- Ga2AlP2As [P3m1]: rSCAN (remark: doubtful: it includes the strain energy of another functional's geometry) ΔEf -0.56 eV per atom
- (11-20) TaSi3C4 surface [P3m1], 6.3-Å-thick slab: PBEsol computed energy gap 0.43 eV
- (001) Ba2ZnO3 surface [C2/c], 6.2-Å-thick slab: revTPSS conduction band minimum below the vacuum level 1.61 eV
- (110) ScPdZnAl surface [F-43m], 4.5-Å-thick slab: PBE work function 3.86 eV
- (10-10) hexagonal close-packed Pb surface, 12.0-Å-thick slab: PBEsol avg. NN distance rNN 3.347 angstrom, slab thickness d between the centres of the outermost atoms 9.328 angstrom, minimum distance between any two atoms 3.296 angstrom
- CdZn2S2Se [P3m1], In substituting for Zn (next to 3 S and 1 Se), 1 in 8: PBE (remark: doubtful) total spin magnetic moment of the cell 0.096 μ_B, maximum site-projected spin moment 0.032 μ_B
- (010) YSc2N3 surface [Immm], 6.9-Å-thick slab: r2SCAN (remark: doubtful: it includes the strain energy of another functional's geometry) surface energy γ 1.22 J/m²
- TaPtAs2Br2 [Pm]: PBE+D3(BJ) ΔEf -0.34 eV per atom